When the gas-phase dissociative electron attachment e⁻ + c-C6H12 → C6H11⁻ (SMILES [CH]1CCCCC1) + H (parent molecule: cyclohexane) is calculated with PBE0-D3(BJ)//ωB97X-D3(BJ) (remark: not checked against measurements), the thermodynamic threshold energy at 0 K is 4.15 eV.

When the gas-phase dissociative ionization e⁻ + AlH2I → AlH2 + I⁺ + 2 e⁻ is calculated with CCSD(T)//ωB97X-D3(BJ) (remark: not checked against measurements), the thermodynamic threshold energy at 0 K is 13.84 eV.

When the gas-phase EI fragmentation pathway LaCl₃(AsH₃) + e⁻ → LaCl₂(AsH₃) + Cl⁺ + 2e⁻ is calculated with CCSD(T)//ωB97X-D3(BJ) (remark: not checked against measurements), the thermodynamic threshold energy at 0 K is 18.42 eV.

We ran PBE0-D3(BJ)//ωB97X-D3(BJ) on the gas-phase dissociative ionization e⁻ + AlMe(iBu) → AlMe⁺ + iBu + 2 e⁻ (remark: not checked against measurements) and found that its thermodynamic threshold energy at 0 K is 9.45 eV.

We ran B2GP-PLYP-D3(BJ)//ωB97X-D3(BJ) on gas-phase ion-pair production with cation rearrangement (e⁻ + ZnCl(NC₄H₈) → ZnCl⁻ + NC₄H₈⁺ + e⁻) (ligand: pyrrolidino) (remark: not checked against measurements) and found that its thermodynamic threshold energy at 0 K is 5.92 eV.

We ran r²SCAN-D4//ωB97X-D3(BJ) on the gas-phase dissociative ionization e⁻ + Co(allyl)(CO) → Co(allyl) + CO⁺ + 2 e⁻ (remark: not checked against measurements) and found that its thermodynamic threshold energy at 0 K is 16.30 eV.

When the gas-phase dissociative electron attachment e⁻ + SiF4(NHMe2) → SiF3(NHMe2) + F⁻ is calculated with PBE0-D3(BJ)//ωB97X-D3(BJ) (remark: not checked against measurements), the thermodynamic threshold energy at 0 K is 3.31 eV.

When the gas-phase ion-pair formation e⁻ + GaMe2(NC4H8) → GaMe(NC4H8)⁺ + CH3⁻ + e⁻ (ligand: pyrrolidino) is calculated with PBE0-D3(BJ)//ωB97X-D3(BJ) (remark: not checked against measurements), the thermodynamic threshold energy at 0 K is 9.20 eV.